DFT results

| Formula | Space group | Case | Theory | Remark | Result |
|---|---|---|---|---|---|
| hexagonal close-packed manganese | - | - | PBEsol | - | density of states at the Fermi level 1.377 states/eV per atom; avg. Fermi velocity v_F 3.199 10⁵ m/s; ΔE relative to P4132 -4.53 meV per atom |
| WMo | Cmmm | ε_biax = -1% in the (100) plane | r2SCAN | - | density of states at the Fermi level 0.469 states/eV per atom; avg. Fermi velocity v_F 8.631 10⁵ m/s |
| cobalt monoboride | Cmcm | under uniaxial strain of +2.4% in the [100] direction, other dimensions fixed | LDA | - | density of states at the Fermi level 0.337 states/eV per atom; avg. Fermi velocity v_F 3.293 10⁵ m/s; energy relative to the unstrained structure 5.622 meV per atom; longitudinal stress in uniaxial tension (+) or compression (−) 10.28 GPa |
| CoAs6Te2 | P-62m | - | PBE | doubtful | density of states at the Fermi level 0.550 states/eV per atom |
| LaN | Fm-3m | on the lattice of InN | LAK | - | density of states at the Fermi level 0.318 states/eV per atom; avg. Fermi velocity v_F 7.077 10⁵ m/s |
| γ′-Fe3NiN | - | - | BLYP | - | density of states at the Fermi level 0.911 states/eV per atom; spin polarization near E_F -57.19 %; largest local spin magnetic moment μ_spin 2.292 μB |
| ScHfZr3AlN2 | P3m1 | - | PBE | - | density of states at the Fermi level 0.569 states/eV per atom |
| HfMoP2 | Imm2 | -3.6% uniaxial deformation along [100] | optB88-vdW | - | density of states at the Fermi level 0.170 states/eV per atom; avg. Fermi velocity v_F 3.141 10⁵ m/s |
| HfSeTe | P3m1 | external pressure of 2 GPa | LDA | - | density of states at the Fermi level 0.282 states/eV per atom; avg. Fermi velocity v_F 4.466 10⁵ m/s |
| FeNbSe4 | Cm | ε_biax = -1% in the (100) plane | PBE+rVV10L | - | density of states at the Fermi level 0.340 states/eV per atom |
| TaNbN2 | P-6m2 | external pressure of 6 GPa | PBEsol | - | density of states at the Fermi level 0.182 states/eV per atom; avg. Fermi velocity v_F 4.786 10⁵ m/s |
| karelianite (vanadium(III) oxide) | - | external pressure of 15 GPa | PBEsol | - | density of states at the Fermi level 0.308 states/eV per atom; spin polarization near E_F 1.22 % |